Simulation summary

[PBEsol on HSE06 geometries] alpha-quartz GeO2 (space group #152), (Y_Ge–Si_Ge) defect complex, charge 0, spin 1/2, about C1 symmetry, nucleus: Y with 6 O at 2.04 to 3.06 Å, part of the defect, 2.48 Å from the atom with the most spin (remark: a lower, rearranged state exists; the isotropic part lacks core polarization): A_iso(⁸⁹Y) = 5.61 MHz, axial component b of the ⁸⁹Y hyperfine tensor (where A∥ = a + 2b) = 0.10 MHz
[HSE06] O vacancy with 2 added Cl atoms near the amorphous SiO2/amorphous InGaZnO4 interface, distance from interface 1 into the amorphous InGaZnO4: 1.3 Å (remark: one site in one model; a lower structure may be missing; includes a wider rearrangement of the stack; not checked against measurements): energy required to remove 2 Cl as free atoms, with the charge staying at +2 = 1.99 eV, total detachment energy of 2 Cl to free atoms, Fermi level at the valence band edge of amorphous InGaZnO4 = 1.99 eV, E_b relative to 2 free Cl atoms (positive if bound), E_F at midgap of a-InGaZnO4 = 1.99 eV